Computed values

| compound | case | theory | remark | result |
|---|---|---|---|---|
| near-interface O vacancy with 2 N substituted for 2 O beside it, for amorphous HfO2 on amorphous In2O3 | z = 2.4 Å into amorphous In2O3, with z = 0 at interface 1 | hybrid DFT (HSE06) | one site in one model; the glass itself may hold the carrier; a nearby site is lower; a lower state of another sort isn't counted; this method missed its lab check | E(+4/+3) − E_V, with E_V of amorphous In2O3 0.86 eV; E(+3/+2) − E_V, with E_V of amorphous In2O3 1.53 eV |
| (2×1)-reconstructed Si(100) carrying one H on every dimer atom | etch step (*Si)SiF3 + F(g) → *Si• + SiF4(g) (F• breaking the last Si-Si back bond; once the site has reacted with 2 HF), cell area 1.18 nm² | HSE06-D3(BJ)//r²SCAN+rVV10 | not checked against measurements; its electronic state is in doubt | energy of reaction from the isolated reactants to the adsorbed products, without desorption -4.30 eV; desorption energy of the volatile product 0.32 eV |
| AlCl3* → AlCl2* + Cl* on Rh(111) | - | rev-vdW-DF2 | this method puts whole depositions too far uphill | energy of reaction with all species adsorbed separately -0.25 eV |
| single Ru atom adsorbed on a pseudomorphic Pt bilayer on Ir(111) | - | r²SCAN+rVV10 | this method missed its lab check on metal adatoms; the added element's arrangement is assumed | atomic adsorption energy with respect to the isolated atom (negative means binding) -4.377 eV |
| gaseous La(SiH3)Cl2⁺ | doublet, cation of: dichloro(silyl)lanthanum | ωB97X-D3(BJ) | - | La–Si interatomic distance 3.700 angstrom; central atom–ligand distance d(La–Cl) 2.503 angstrom; chlorine–lanthanum–chlorine angle 110 °; smallest angle subtended at lanthanum by its chlorine and silicon neighbours 84 °; largest Cl–La–Si bond angle 89 ° |
| bare (111) face of copper | MoCl5 adsorbed on a full inhibitor layer of pyridine (bound by pyridine → C5H4N* + ½ H2; 4.7 per nm²), less one molecule per cell,, supercell area of 1.48 nm² | rev-vdW-DF2//r²SCAN+rVV10 | not checked against measurements | energy change on adsorption of the intact molecule (negative if bound) -2.61 eV |
| cubic MgO (100) slab model (rock salt, Fm-3m, 7 cation layers, no substrate) | 3×3 cell, bare, doped with 1 Ca for Mg per 79 Å² cell, dopants in the second cation layer | r²SCAN on r²SCAN+rVV10 geometries | the same calculation in r2SCAN+rVV10 missed its lab check | segregation energy from the film's middle (negative if favorable) -0.052 eV per Ca |
| Cu adatom on Al/Cu-terminated θ-CuAl2(101) | lowest-energy displacement pattern found for the top atoms in the termination's own unit cell | r²SCAN + transition-state theory with r²SCAN vibrations | this method missed its lab check on pure metals' adatoms; its lowest form is Cu on Al's site plus Al adatom; a lower path may exist; this form of the face wouldn't be stable in equilibrium; the path runs obliquely to this direction | log₁₀(D_∥ / cm² s⁻¹) of the defect at 300 °C, parallel to [-1-11] -12.0; log10 of the surface mass-transport diffusivity δD (cm³/s) at 100 °C along [-1-11], stoichiometric crystal -28.7; log10 of the surface mass-transport diffusivity δD (cm³/s) at 300 °C along [-1-11], stoichiometric crystal -22.0; log10 of the surface mass-transport diffusivity δD (cm³/s) at 400 °C along [-1-11], stoichiometric crystal -20.2 |
| near-interface Si dangling bond (back bonds: 2 Si, 1 O) in SiO2 on Si(001) | 1.2 Å into the Si from interface 1, total charge +1, reaction: Si-H → H in one of that atom's back bonds | DFT (r2SCAN) | one path at one site in one model; only H's modes are counted; the same calculation in HSE06 missed its lab check | ZPE correction to the forward barrier (H) -0.065 eV; zero-point vibrational energy (ZPVE) correction to the forward barrier height, deuterium case -0.046 eV; ZPVE correction to the reverse reaction barrier with H -0.042 eV; zero-point energy correction to the reverse barrier for deuterium -0.030 eV; ZPE correction to the reaction energy (H) -0.023 eV; ΔZPE of reaction for D -0.016 eV |
| InGaZnO4 in the amorphous state | O atom (bonded to 1 In, 1 Ga and 2 Zn; to 1 In and 3 Zn without the defect; 3.68 Å from the defect) at an O vacancy holding two H (charge +2; as one H on metal and a hydroxyl; the missing O was bonded to 1 In and 2 Ga; nearest metals Ga at 1.9 Å, Ga at 2.1 Å, In at 2.3 Å, Zn at 2.9 Å and Zn at 3.1 Å) | LAK on r²SCAN geometries | such values missed their lab check; a learned potential made the glass; includes a lasting rearrangement of the glass | ¹⁷O C_Q 1.58 MHz |
| F⁻-promoted aqueous Si-Si hydrolysis in Si(SiH3)(OH)2-SiH3 (Si cluster model) | 3 additional explicit H₂O, etchant at 1 mol L⁻¹, associative reaction path | ωB97M-V/SMD//B3LYP-D4 | this method missed its lab check | ΔG‡ at 25 °C (maximum rise in G from the reactants or any prior minimum) 70.6 kJ/mol; lg(k/s⁻¹) per bond from Eyring theory at 25 °C and c(etchant) = 1 mol/L 0.4; log10 of the bimolecular Eyring rate constant per bond (L mol⁻¹ s⁻¹, 25 °C, dilute limit) 0.4 |
| amorphous In-Ga-Zn oxide (In:Ga:Zn = 1:3:2) | O atom (bonded to 3 Ga at 1.81 to 1.88 Å), defect-free, quenched sample 3 | DFT (r2SCAN) | such values missed their lab check; a learned potential made the glass | ¹⁷O C_Q 4.17 MHz; quadrupole asymmetry parameter η 0.20 |